chalcopyrite ZnSnP2 in I-42d by r²SCAN+D3 → ΔEf -0.3 eV atom⁻¹; vs experimental value: formation enthalpy = -86.6 kJ/mol, or -0.224 eV/atom